Computed values

Calculations on a (1 1 0)-oriented tetragonal Mo₂NbO₆ surface (P4₂nm) with r2SCAN+U+rVV10 yield a VBM depth below vacuum of 5.5 eV. Calculations on a (1 1 6)-oriented tetragonal AlIn₂Sb₃ surface (I4̄m2) with DFT-r2SCAN yield a VBM depth below vacuum of 4.9 eV. Calculations on the (110) surface of inverse spinel Mg2SnO4 (Imma) with DFT-r2SCAN yield a VBM depth below vacuum of 6.0 eV. Calculations on the (110) surface of Co2SiO4 (Imma) with DFT-r2SCAN yield a VBM depth below vacuum of 5.4 eV. With DFT-r2SCAN, we obtain for a (1 0 1)-oriented tetragonal Hg1201 surface (P4/mmm) a VBM depth below vacuum of 3.4 eV. Calculations on a (0 1 1)-oriented monoclinic O₆Sr₂UZn surface (P2₁/c) with DFT-r2SCAN yield a VBM depth below vacuum of 5.0 eV. With DFT-r2SCAN, we obtain for a (1 0 2̄)-oriented monoclinic Bi₂CaSe₄ surface (P2/m) a VBM depth below vacuum of 5.2 eV. Calculations on a (1 3 0)-oriented orthorhombic CsHgSbSe₃ surface (Cmc2₁) with DFT-r2SCAN yield a VBM depth below vacuum of 4.5 eV.